First-principles data

CaPd4O8 in R-3m was studied in MACE-MPA-0 (machine-learned potential) (remark: without LO-TO splitting), where its highest optical phonon frequency at Γ equals 488 1/cm.
Within PBEsol, RhRuZr6 in No. 139 (remark: without LO-TO splitting) is found to have a highest optical phonon frequency at Γ of 205 1/cm.
Within r²SCAN, CaBa2Sb2 in No. 164 (remark: without LO-TO splitting) is found to have a highest optical phonon frequency at Γ of 132 1/cm.
Within PET-MAD-S 1.6 (machine-learned potential), ZrLaN2 in No. 166 (remark: without LO-TO splitting) is found to have a highest optical phonon frequency at Γ of 483 1/cm.
Within PBEsol, NbBaP2 in No. 166 (remark: without LO-TO splitting) is found to have a highest optical phonon frequency at Γ of 349 1/cm.
Within LDA, AgSnBi in I4mm (remark: without LO-TO splitting) is found to have a highest optical phonon frequency at Γ of 119 1/cm.
Within PBEsol, RhVTe in No. 216 (remark: without LO-TO splitting) is found to have a highest optical phonon frequency at Γ of 185 1/cm.
Within PET-OMat-S (machine-learned potential), PtCo2Hf2 in No. 127 (remark: without LO-TO splitting) is found to have a highest optical phonon frequency at Γ of 260 1/cm.